DFT results

When Al₃PAsSb in Imm2 is calculated with GGA-PBEsol, the cell volume per atom is 24.0 Å³ per atom.